DFT results

With PBE+D3(BJ), we obtain for S2Se2TaW (space group P3m1, #156) a resistivity times mean free path, ρλ (along c) of 220.3 10⁻¹⁶ Ω m².
With DFT-PBEsol, we obtain for HfTaNbN3 (space group I4mm) a resistivity times mean free path, ρλ (along c) of 13.72 10⁻¹⁶ Ω m².
Calculations on CaFe2P2 (space group I4/mmm, #139) with DFT-PBEsol yield a resistivity times mean free path, ρλ (along c) of 12.73 10⁻¹⁶ Ω m².
Calculations on Al3Pt2 (space group P-3m1, #164) (at 16 GPa) with DFT-PBE yield a resistivity times mean free path, ρλ (along c) of 26.66 10⁻¹⁶ Ω m².
With DFT-PBEsol, we obtain for LaNi2Si2 (space group I4/mmm, #139) a resistivity times mean free path, ρλ (along c) of 9.476 10⁻¹⁶ Ω m².
With DFT-PBE, we obtain for alpha-elemental magnesium a resistivity times mean free path, ρλ (along c) of 8.831 10⁻¹⁶ Ω m².
With DFT (LDA), we obtain for 1T-PtSe2 (space group P-3m1) a resistivity times mean free path, ρλ (along c) of 27.73 10⁻¹⁶ Ω m².
Calculations on Ti2CuAl2 (space group R3m) with DFT-PBEsol yield a resistivity times mean free path, ρλ (along c) of 71.42 10⁻¹⁶ Ω m².